The reaction N (adatom) + Si (top layer) → N (top layer) + Si (adatom) (incorporation of an adatom) on clean Si(001)-2×1, strained by −1.5% in its plane (2.29 nm² cell) was studied in r²SCAN+rVV10, where its d_avg(N–host) for the N adatom's bonds equals 1.65 Å and its average N–substrate bond length for N incorporated in the top layer equals 1.80 Å.

A surface Hf atom (bonded to 6 O, and to F of the adsorbate; 3.3 Å below the adsorbate-free surface's top heavy atom) beside intact adsorbed CHF3 on amorphous HfO2 with 6.7 OH per nm² (coverage 0.84 per nm²) was studied in PBEsol ΔSCF on r²SCAN+rVV10 geometries (remark: its lab check passed, but had no case like this; one small patch, and a learned potential made the glass; its calibration, in a metal, may not carry over; less sure for a transition metal in a compound), where its Hf 4f7/2 XPS peak position on a binding-energy scale zeroed at the adsorbate-free surface's vacuum level and calibrated with one measured line equals 20.48 eV.

trimethyl(pyrrolidino)silane adsorbed on Co(0001), with a full layer of H in fcc hollows (coverage 1.19 per nm², intact) was studied in r²SCAN+rVV10, where its slab deformation energy equals 0.01 eV, its adsorbate contribution to the deformation energy equals 0.03 eV, its interaction energy of adsorbate and substrate frozen in their adsorbed geometries equals -0.73 eV and its ΔEc,nl on adsorption (nonlocal dispersion term) equals -0.59 eV.

gaseous Li(O2CH) (name: (formato)lithium) was studied in B2GP-PLYP-D3(BJ)//ωB97X-D3(BJ) (remark: not checked against measurements), where its vertical ionisation energy (VIE) equals 10.65 eV and its adiabatic ionization potential with rearrangement of the cation equals 9.37 eV.

Within r²SCAN-D4//ωB97X-D3(BJ), dissociative electron capture by gaseous RuO2H2 to give Ru(O)H2 + O⁻ (remark: not checked against measurements) is found to have a thermochemical reaction threshold ΔE(0 K) of 4.13 eV.

Within HSE, N-decorated O vacancy near the interface of amorphous SiO2 on amorphous InGaZnO4 (2.2 Å deep in a-InGaZnO4, measured from interface 1) (remark: one site in one model) is found to have an integrated spin density in charge state +3 of 2 μB, a shortest bond distance from the N atom, to a neighbouring O, charge state +3 of 1.231 Å, an IAO partial charge on N (charge state +3) of -0.24 e and a largest atomic Hirshfeld spin population, on N, charge state +3 of 1.01 μB.

A Si atom (in Cl3Si; bonded to 3 Cl, and to N of the surface) of the adsorbed product of the step N-H* + SiCl4 → N-SiCl3* + HCl on (0001) face of beta-Si3N4 bearing 6.0 NH2 and 6.0 NH species per square nanometre (coverage 0.67 × 10¹⁴ cm⁻²) was studied in r²SCAN on r²SCAN+rVV10 geometries (remark: the product may have lower forms), where its ground-state q_Bader(Si) equals 2.96 e, its Bader atomic charge q(Si) in the core-hole final state, hole charge counted equals 2.56 e and its adsorbate Bader electron gain in the core-hole state (overstates charge transfer) equals 0.38.

A suspended 0.75 nm diameter [100]-oriented nanowire of molybdenum (Mo) (Im-3m, No. 229) (9 atoms per unit cell) was studied in r²SCAN (remark: magnetic here, unlike the bulk, perhaps spuriously), where its mean change in bond length after relaxation, relative to the as-cut structure equals -3.4 % and its maximum wire width measured from nucleus to nucleus equals 5.7 Å.

Within rev-vdW-DF2//r²SCAN+rVV10, the etch step (*O)3Si(CH3) + O(g) → (*O)3Si(CH2•) + OH(g) (O• taking H) on α-cristobalite SiO2(101) with 4.9 single silanols per nm² (1.63 nm² cell) (remark: r2SCAN+rVV10 missed its lab check on barriers; its electronic state is in doubt; semilocal DFT tends to lower or remove radicals' barriers) is found to have a reverse reaction barrier with the products still adsorbed of 0.35 eV and an effective barrier including desorption, defined as the largest rise from any state to a later state of 0.57 eV.

Within transition-state theory on rev-vdW-DF2//r²SCAN+rVV10, the reaction Mo(PhEt)2 → C16H19Mo* + H* (by C-H scission; Mo(PhEt)2 = bis(ethylbenzene)molybdenum) at a full inhibitor layer of pyridine (bound by pyridine → C5H4N* + ½ H2; 4.7 per nm²), less one molecule per cell, on pristine W(110) (cell footprint 1.48 nm², gas pressure set to 10 Pa) (remark: not checked against measurements; a spectator ligand has slipped on or left its metal; a structure isn't fully relaxed; other bonds change too; the inhibitors move aside, over an unknown barrier; with estimated vibrations) is found to have a log10 of the fraction of impinging molecules that react at 250 °C of -5.9.

Within optB88-vdW on rev-vdW-DF2 geometries, an ordered monolayer of the thiol C18H38S (R-SH → RS* + ½ H2, R = octadecyl) on clean copper (100) surface (remark: this kind of calculation missed its lab check; without the metal adatoms that real thiolates bind) is found to have an optimal packing density among 3.94, 4.51 and 5.26 (lowest energy per molecule) of 3.94 molecules/nm².

Within r²SCAN, an O atom (bonded to 2 Ga and 2 Zn; 3.65 Å from the defect) at interstitial H (charge +1; as a hydroxyl; nearest metals Ga at 2.3 Å, Zn at 2.5 Å, In at 2.5 Å, Ga at 2.6 Å and Zn at 2.9 Å) in amorphous oxide with a metal composition of In:Ga:Zn = 2:1:2 (remark: not checked against measurements; a learned potential made the glass; without the cell's charged background, about 0.2 eV higher per unit of positive charge; with the core hole its sign may differ) is found to have an O 1s BE shift (initial state only) vs. mean O BE of the defect-free film of 0.25 eV and an initial-state contribution to the O 1s binding energy shift, referenced to the same atom with no defect present of 0.45 eV.

The reaction [C5H6O2]H* + Hf(NMe2)4 → [C5H6O2]Hf(NMe2)3* + HNMe2 (Hf(NMe2)4 = tetrakis(dimethylamido)hafnium) at a full inhibitor layer of acetylacetone (enol) (bound by Hacac → C5H7O2* + ½ H2; 2.5 per nm²), less one molecule per cell, on pristine Ru(0001) (surface cell area 1.57 nm²) was studied in r²SCAN+rVV10 (remark: not checked against measurements; a higher saddle may lie on the way; an unconfirmed saddle), where its ETS − E(separated reactants) equals -0.81 eV and its barrier height measured from the adsorbed state equals 0.24 eV.

GaN (wurtzite), Zn content 4.17% and Si content 4.17% of cation sites (fully relaxed, one Ga44Zn2Si2N48 SQS, uniform switching through the layered hexagonal (P6_3/mmc) structure) was studied in HSE06 on r²SCAN+rVV10 geometries, where its calculated bandgap energy (at the transition state) equals 2.74 eV.

the 180° domain wall on the (10-10) plane in wurtzite InN (m-plane IDB*, +4% basal-plane biaxial strain) was studied in GGA-PBEsol (remark: not checked against measurements; one structure has almost no gap), where its domain wall energy per unit area equals 157.2 mJ/m² and its activation energy per unit area for moving the entire domain wall one step equals 213.3 mJ/m².

Within PBEsol (partly with r²SCAN force constants) + T-matrix and Boltzmann transport, interstitial H in wurtzite AlN (P63mc) (charge +1, no free-carrier scattering, 1e20 defects/cm³) (remark: the same calculation in r2SCAN missed its lab check on dopants that give free carriers; the defect's scattering is probably a little low; rough, as an atom is too loosely held to be harmonic) is found to have a ⟨τph-def⁻¹⟩ at 2 THz (IFC perturbation only) of 1300 ns⁻¹, a ⟨τph-def⁻¹⟩ at 3 THz (IFC perturbation only) of 150 ns⁻¹, a ⟨τph-def⁻¹⟩ at 4 THz (IFC perturbation only) of 85 ns⁻¹, a ⟨τph-def⁻¹⟩ at 6 THz (IFC perturbation only) of 62 ns⁻¹, a ⟨τph-def⁻¹⟩ at 8 THz (IFC perturbation only) of 100 ns⁻¹ and a ⟨τph-def⁻¹⟩ at 12 THz (IFC perturbation only) of 120 ns⁻¹.

The removal of one surface atom as GaBr3(g) on hydroxylated β-Ga2O3(010), with 5.8 terminal OH and 5.8 bridging OH per nm², after replacing 11.6 OH per nm² by Br (1.37 nm² cell) was studied in HSE06//r²SCAN+rVV10 (remark: not checked against measurements; a rebuilt layer, which a real surface needn't reach; an upper bound), where its E_removal (easiest site found, any ligands from the surface) equals 0.25 eV.

Within scalar-relativistic Hartree-Fock, an isolated pair of neutral Cu and Ge atoms (lowest electronic state found, head-on collision, by centre-of-mass energy) (remark: not checked against measurements) is found to have an internuclear separation at closest approach for E = 1 eV of 1.879 Å, an internuclear separation at closest approach for E = 3 eV of 1.721 Å, an internuclear separation at closest approach for E = 10 eV of 1.478 Å, an internuclear separation at closest approach for E = 30 eV of 1.242 Å, an internuclear separation at closest approach for E = 100 eV of 0.998 Å and an internuclear separation at closest approach for E = 300 eV of 0.786 Å.

Within PBEsol on HSE06 geometries, the As_Si–Zn_Si center in elemental silicon (Si) (charge 0, spin 1/2, about Cs symmetry, nucleus: Zn with 3 Si at 2.34 to 2.42 Å and 1 As at 2.45 Å, part of the defect, 2.41 Å from the atom with the most spin) is found to have an eQV_zz/h (⁶⁷Zn) of -21.4 MHz and a Voronoi atomic spin population ρ of 0.086 electrons.

the gas-phase electron-impact dissociative ionization AlH(OH)2 + e⁻ → OH⁺ + AlH(OH) + 2e⁻ was studied in ωB97M-V//ωB97X-D3(BJ) (remark: not checked against measurements), where its thermochemical reaction threshold ΔE(0 K) equals 18.56 eV.

Within optB88-vdW//rev-vdW-DF2, CH2CHCCH adsorbed on Ni/Si-terminated NiSi(010) (axes b < a < c) (remark: the same calculation in rev-vdW-DF2 missed its lab check) is found to have an adsorption energy, with more negative values meaning stronger binding of -3.32 eV and a reaction energy of formation from gaseous CH4 and gaseous H2 of 3.47 eV.

Within DD-PBE0 on HSE06 geometries, Mn on Ga's site in InGaZnO4 (P2/m) (Ga and Zn ordered in rows, charge +1, spin 3/2, about Cs symmetry, nucleus: In with 6 O at 2.13 to 2.26 Å, 3.62 Å from the atom with the most spin, mean of 2 alike) (remark: the isotropic part lacks core polarization) is found to have a ¹¹⁵In isotropic hyperfine constant of 9.03 MHz and an axial hyperfine parameter b for indium-115 (with A∥ = a + 2b) of 0.93 MHz.

Within HISS, an O vacancy near the interface of SiO2 on Si3N4 (0.4 Å into the amorphous Si3N4 from interface 2, at a site bonded to 2 Si) (remark: one site in one model; the same calculation in HSE06 missed its lab check) is found to have a thermodynamic charge-state transition energy (+2/0) measured from the valence band top of amorphous Si3N4 of 1.11 eV.

Within r²SCAN, the Σ5 (001) twist grain boundary in rock-salt ZrN (remark: not checked against measurements) is found to have a Griffith work of fracture to the crystal's plain, relaxed surfaces of 1.06 J/m2 and a bulk W_sep on the GB planes of 3.18 J/m2.

An O atom (of a hydroxyl; neighbours Zn at 2.02 Å (which has 4 O), Zn at 2.11 Å (5 O), Zn at 2.12 Å (4 O); H at 0.968 Å; 0.97 Å from the defect) at interstitial H (charge +1; as a hydroxyl; nearest metals Zn at 2.3 Å, Zn at 2.4 Å, Zn at 2.5 Å, Zn at 2.7 Å and Zn at 2.7 Å) in a-GaZnO (Ga:Zn = 1:5) was studied in LAK on r²SCAN geometries (remark: such values missed their lab check; a learned potential made the glass; includes a lasting rearrangement of the glass), where its ¹⁷O quadrupole coupling constant (C_Q) equals -6.70 MHz and its electric-field-gradient (EFG) asymmetry η equals 0.50.

Within r²SCAN, Hf0.5Zr0.5O2:La,Y (P21/c monoclinic), La on 3.12% and Y on 3.12% of cation sites, compensating vacancies on 1.56% of O sites (stress-free, Hf15Zr15LaYO63 SQS supercell, one configuration) (remark: not checked against measurements) is found to have a min(apc, bpc, cpc) of 5.155 Å, a length of the middle pseudocubic axis of 5.227 Å and a longest edge of the pseudocubic cell of 5.332 Å.

Within r²SCAN with half a core hole, an O atom (neighbours Ga at 1.89 Å (which has 4 O), In at 2.12 Å (6 O), In at 2.31 Å (5 O)) in amorphous In-Ga-Zn oxide (In:Ga:Zn = 2:2:1) (defect-free, quenched sample 1, 1 eV broadening, energy scale calibrated to ZnO's measured peak) (remark: not checked against measurements; a learned potential made the glass) is found to have an O K-edge σ_abs at peak 1 of 2 of 1.31 Mb and an oxygen K-edge photoabsorption cross section at peak 2 of 2 of 1.13 Mb.

gaseous Mo(acac)⁻ (quintet, anion of: (acetylacetonato)molybdenum) was studied in ωB97X-D3(BJ) (remark: a ground state's spin is unsure), where its zero-point energy equals 3.007 eV.

Fluorine hopping between interstitial positions in iridium(IV) oxide (IrO2) (P42/mnm, No. 136) (along the fastest direction [001], p(F2) = 1 bar, assuming a dilute solution and no compound formation) was studied in PBEsol + harmonic transition-state theory on rescaled r²SCAN geometries and vibrations (remark: not checked against measurements), where its log10 P (permeability in atoms/m/s, T = 100 °C) equals -11.1, its log10 P (permeability in atoms/m/s, T = 400 °C) equals 2.0 and its log10 P (permeability in atoms/m/s, T = 800 °C) equals 8.2.

Within detailed balance with unit sticking on r²SCAN+rVV10//rev-vdW-DF2, SiCl3F adsorbed on Si-terminated IrSi(011) (axes b < a < c) (remark: the same calculation in rev-vdW-DF2 missed its lab check on binding energies) is found to have a log10 k_des (s⁻¹) at 200 °C of 11.3, a log10 k_des (s⁻¹) at 300 °C of 12.0 and a log10 k_des (s⁻¹) at 400 °C of 12.5.

Within r²SCAN+rVV10, Ir(111) with adsorbed WCl5 and no other surface species or termination layer (not dissociated, surface concentration 0.98E14 cm-2) is found to have a slab deformation energy of 0.42 eV, an adsorbate contribution to the deformation energy of 3.08 eV, an interaction energy of adsorbate and substrate frozen in their adsorbed geometries of -7.26 eV, a ΔEc,nl on adsorption (nonlocal dispersion term) of -1.03 eV, a ΔE_ZPE on adsorption of 0.03 eV and a highest adsorbate harmonic frequency of 351 1/cm.

Within r²SCAN ΔSCF on HSE06 geometries, an O atom (bonded to 3 Al at 1.76 to 2.08 Å; 4.8 Å from the defect's centre; 3.5 Å into the amorphous Al2O3 from the interface) at an O vacancy (charge 0; 5.4 Å into the amorphous Al2O3 from the interface) in a stack of amorphous Al2O3 film on a β-Ga2O3(-201) substrate (remark: atoms' shifts narrowly missed their lab check; one small model of the interface; the glass has partly ordered; includes this model's interface dipole) is found to have a core-level O 1s binding-energy shift (relative to the mean line inside the β-Ga2O3 without the defect) of -0.15 eV.